With r2SCAN meta-GGA, we obtain for a (101)-oriented KGaO2 surface (space group I-42d, tetragonal) a surface formation energy of 1.00 J/m².
With r²SCAN+rVV10, we obtain for Ru2P2Se (space group P21) a mean atomic volume of 15.2 Å³/atom.
Calculations on K3Sr7V3O12(SO4)3F2 (space group P3, trigonal) with HSE06 hybrid DFT yield a computed minimum direct energy gap of 5.91 eV, a ρ of 3.57 g/cm3 and an E_compound − E_competing phases of 19 meV per atom.
With r²SCAN+U, we obtain for MnFeSc2O6 (space group P321, trigonal) a ρ of 4.45 g/cm3.
Calculations on MoNi2Si2 (space group Cmc21, orthorhombic) with r2SCAN meta-GGA yield a magnetization M of 0.00 Bohr magnetons per atom.
With r2SCAN meta-GGA, we obtain for Ga2Te3 (space group P21/c, monoclinic) a magnetization M of 0.00 Bohr magnetons per atom.
Calculations on Sr2Ru2O7 (space group Fd-3m, cubic) with r2SCAN meta-GGA yield a mean atomic volume of 12.9 Å³/atom.
Calculations on La2MnIrN4 (space group P4/mmm) with r2SCAN meta-GGA yield a ρ of 8.18 g/cm3, an E_compound − E_competing phases of 107 meV per atom, a cohesive energy (E_coh) of 5.58 eV/atom and a DOS(EF) of 0.28 per eV per atom.
Calculations on Co3Ni (space group Pm-3n) (double counting: fixed, bands: r2scan, kelvin: 600) with r²SCAN+DMFT at 600 K with a fixed double counting yield a percentage of magnetic-ion-derived states at the poorer edge of the DMFT gap Eg, reported as 0 if Eg is zero or set by a wide band of 0.00 % and a DMFT lasting moment m averaged over the Co sites of 0.90 μ_B.
With r2SCAN meta-GGA, we obtain for CaAgSe2 (space group C2/m, monoclinic) a mean atomic volume of 23.8 Å³/atom.
With r²SCAN+rVV10, we obtain for CsTlFe2O4 (space group P1) a bulk modulus B of 35 GPa.
Calculations on La2MoO6 (space group Ccce, orthorhombic) with r2SCAN meta-GGA yield a bulk modulus B of 104 GPa.
Calculations on CdZn2TeSe2 (space group Cc, monoclinic) with a photovoltaic cell's simulation (drift-diffusion, with HSE06's gap and AMSET on r²SCAN's bands) yield a PV cell efficiency (lamp illumination) of 29.0 %, a PV cell fill factor in lamplight of 79 %, an Isc per watt of incident lamp light of 406 mA/W and a Voc under lamp light of 0.90 V.
Calculations on CoBeSi (space group P4/nmm) with r2SCAN meta-GGA yield an E_form of -0.07 eV/atom.
With r²SCANh, we obtain for Li2Ag2MgBeSi2S8 (space group P1, triclinic) a computed minimum direct energy gap of 4.22 eV and a ρ of 3.01 g/cm3.
With r²SCAN+rVV10, we obtain for MgSi7As2 (space group I-4m2, tetragonal) a G of 47 GPa and a modulus of elasticity of 120 GPa.